Simulation summary

crystal & space group & case & theory & remark & energy of the highest transition state relative to the substitutional impurity [eV] \\
\hline
Zr & P6$_{3}$/mmc, No. 194 & Si interstitial migration & PBEsol on r2SCAN geometries & the same calculation in r2SCAN missed its lab check & 1.86 \\
W & Pm-3n, No. 223 & Co interstitial migration & RPBE on r2SCAN geometries & the same calculation in r2SCAN missed its lab check & 4.53 \\
Ti & P6$_{3}$/mmc, No. 194 & Cu interstitial migration & PBEsol on r2SCAN geometries & the same calculation in r2SCAN missed its lab check & 2.04 \\
Ta & Im-3m, No. 229 & Ru interstitial migration & RPBE on r2SCAN geometries & the same calculation in r2SCAN missed its lab check; a lower path may be missing & 4.38 \\